PBEsol predicts that the (100) surface of Hf2Te (C2/m) (7.5 Å film) has a work function Φ of 4.05 eV.

optB86b-vdW predicts that a neutral Si-on-Bi antisite in a sheet of SiBiTe3 (30-atom cell) (remark: doubtful) has a work function Φ of 5.02 eV.

LDA predicts that a (100) film of SrMg2Ir2 (about 11 Å thick (on the ordered crystal's own axes), with Rh for the outermost Ir) has a work function Φ of 3.91 eV.

HSE06 gives the (1 0 0) face of tetragonal TaNb$_{5}$W$_{2}$ (I4/mmm) (film thickness 4.6 Å) a work function Φ of 4.59 eV.

r2SCAN gives the (1 0 0) face of orthorhombic IrPdGe$_{2}$ (Pmn2$_{1}$) (film thickness 5.4 Å) a work function Φ of 4.71 eV.

PBEsol predicts that the (0 1 0) face of orthorhombic YRhGa (Pnma) (film thickness 6.4 Å) has a work function Φ of 3.64 eV.

r²SCAN+SOC predicts that the (10$\bar{1}$1) face of rhombohedral Ta$_{6}$V$_{7}$ (R$\bar{3}$m) (film thickness 8.5 Å) has a work function Φ of 4.06 eV.

LDA gives a $\mathrm{Ta_{Hf}}$ center in a sheet of HfSHBr (site fraction 1/9) (remark: doubtful) a work function Φ of 4.94 eV.

optB88-vdW gives the (101) surface of Fe3Co2Pd (P4/mmm) (10.4 Å film) a work function Φ of 4.21 eV.

HSE06 gives the (0 1 0) face of monoclinic Ni$_{3}$Sb$_{2}$As$_{2}$ (P2$_{1}$/c) (film thickness 9.5 Å) a work function Φ of 4.81 eV.

HSE06 predicts that the (100) surface of Mg2HfGa5 (I4/mmm) (4.0 Å film) has a work function Φ of 3.96 eV.

rVV10 gives an isolated sheet of monoclinic ZrTiSe$_{4}$ (C2/m) (1 monolayer) a work function Φ of 5.46 eV.

LDA predicts that a (100)-oriented slab of Ca$_{3}$Mg$_{2}$Al$_{7}$ (about 14 Å thick, orientation given in the ordered crystal's axes, with gallium in place of the outermost aluminum) (remark: doubtful: a label or description may not fit the structure that was computed) has a work function Φ of 3.50 eV.

r2SCAN gives the (11-20) surface of TiTaNb2C3 (R3m) (7.8 Å film) a work function Φ of 3.57 eV.

r²SCAN+SOC predicts that the (3 1 1) face of L12 PdCu$_{3}$ (film thickness 5.5 Å) has a work function Φ of 4.55 eV.

r²SCAN+SOC predicts that the (0 0 1) face of monoclinic LaGa$_{3}$ (C2/m) (film thickness 13.9 Å) has a work function Φ of 3.89 eV.